TaZr7C4N4 [Pm] / HSE03 / D(E) averaged from about 0.4 eV below to about 0.4 eV above E_F: 0.257 states/eV per atom
Sr2Au3AgAl4 [C222], Ga substituting for Al (site 3 of 3), 1 in 12 / PBEsol / D(E) averaged from about 0.4 eV below to about 0.4 eV above E_F: 0.471 states/eV per atom
ZrHfLiN3 [C2/m] / LDA (remark: doubtful: it includes the strain energy of another functional's geometry) / energy relative to the composition-weighted average of LiHf2N3 and LiZr2N3 in their P-3m1 forms: 1.969 meV per atom
SnTaTi2 [P4/mmm], neutral V(Ti) defect, 32-atom supercell / PBEsol / D(E) averaged from about 0.4 eV below to about 0.4 eV above E_F: 0.895 states/eV per atom
Hf2CrIn [P4/mmm], Cd substituting for In, 1 in 8 / r2SCAN+SOC / D(E) averaged from about 0.4 eV below to about 0.4 eV above E_F: 0.680 states/eV per atom
Ba5Al6 [P-6m2], neutral Ba interstitial, 33-atom cell / HSE06 / D(E) averaged from about 0.4 eV below to about 0.4 eV above E_F: 0.474 states/eV per atom
ZrNi3Zn2 [P-3m1], (10-10) surface, 3.6 Å film / HSE06 (remark: doubtful: it includes the strain energy of another functional's geometry) / surface formation energy: 1.70 J/m2
Co2Al5 [P63/mmc], Pd substituting for Al (next to 6 Al and 6 Co), 1 in 20 / MS0 / D(E) averaged from about 0.4 eV below to about 0.4 eV above E_F: 0.356 states/eV per atom
(010) Ga2MgGeO6 surface [C2/c], thickness t = 10.4 Å / LDA / electron affinity χ: 5.96 eV
Sn2GeSe3 [P3m1] / PBEsol / formation enthalpy: -0.37 eV atom⁻¹
Ga23GeSe12S12 [P31m] / HSE06+D3(BJ) / calculated gap between the highest occupied and lowest unoccupied levels: 0.211 eV / maximum atom-resolved spin moment: 0.174 Bohr magnetons
Ir2Ta2La [I4/mmm] / r2SCAN / D(E) averaged from about 0.4 eV below to about 0.4 eV above E_F: 0.582 states/eV per atom